At the level of a mean-field microkinetic model on RPBE//rev-vdW-DF2 (worse than guessing on published processes), thermally activated (plasma-free) ALD of CoSi2 on CoSi2(110) exposing both Co and Si, half-cycles in the order CoH(PF3)4, Si2H6 (doses: 10 Pa for 2 s then 100 Pa for 10 s, with 5 s purges) (remark: this model missed its lab check; growth from the precursor alone may be false; some by-products' volatility is assumed; no growth of CoSi2; that may be false, as this functional puts deposition too far uphill; not yet steady) shows a net GPC (Co, 100 °C) of 0.00 atoms/nm² and a net GPC (Si, 100 °C) of 0.0083 atoms/nm².
At the level of a mean-field microkinetic model on RPBE//rev-vdW-DF2 (worse than guessing on published processes), thermal ALD of Co on Co(0001) from Co(acac)2, then SiH4 (doses: 10 Pa for 2 s then 100 Pa for 10 s, with 5 s purges, acac: acetylacetonate) (remark: this model missed its lab check; the model has no sink for the precursor's carbon, so any that stays limits growth; saturation is unsure, as dense layers rebuild the surface; no growth of Co, with solid Si favoured; that may be false, as this functional puts deposition too far uphill) shows a net GPC (Co, 100 °C) of 0.00 atoms/nm², a net GPC (Co, 200 °C) of 0.00 atoms/nm², a net GPC (Co, 300 °C) of 0.00 atoms/nm² and a net GPC (Co, 400 °C) of 0.00 atoms/nm².